Simulation summary

crystal; case; functional; remark; result
amorphous-phase MgAl2O4; one H2O molecule, transition state with closest guest–host pair H···O at 1.47 Å, in one cell's bottleneck centred 1.09 Å from the nearest atom of the glass without the guest; r2SCAN+rVV10; "a learned potential made the glass; bonds of the glass change; for the intact gas, which may also react with the glass; the gas reacts beyond the saddle"; "total Bader charge of the molecule -0.10 e; length of the molecule's longest bond 1.011 Å; largest single-atom displacement of the glass network 1.04 Å; ΔE_strain of the amorphous host 2.73 eV"
amorphous-phase Ga2O3; one triplet O2 molecule, at rest in the lowest-energy site of one cell, centered 2.59 Å from the nearest atom of the pristine glass, shortest O–O contact 2.58 Å; r2SCAN+rVV10; "a learned potential made the glass; the search can miss sites where the gas takes an electron or reacts"; "total Bader charge of the molecule -0.07 e; spin moment on the molecule normalized to the free-molecule value 0.97; intramolecular bond length 1.226 Å; largest single-atom displacement of the glass network 0.17 Å; ΔE_strain of the amorphous host 0.05 eV"
amorphous-phase Al3O3N; one N2 molecule, static geometry at the minimum-energy site of one simulation cell, centre 2.15 Å from the closest atom of the guest-free glass, closest contact N···Al = 2.36 Å; r2SCAN+rVV10; "a learned potential made the glass; for the intact gas, which may also react with the glass"; "total Bader charge of the molecule -0.19 e; intramolecular bond length 1.115 Å; largest single-atom displacement of the glass network 0.31 Å; ΔE_strain of the amorphous host 0.46 eV"
amorphous CaMgSi2O6; one H2O molecule, at one cell's lowest site, centred 2.16 Å from the nearest atom of the undisturbed glass, closest contact H to O 1.51 Å, at rest; r2SCAN+rVV10; "a learned potential made the glass; bonds of the glass change; for the intact gas, which may also react with the glass"; "total Bader charge of the molecule -0.06 e; length of the molecule's longest bond 1.026 Å; largest single-atom displacement of the glass network 0.40 Å; ΔE_strain of the amorphous host 0.47 eV"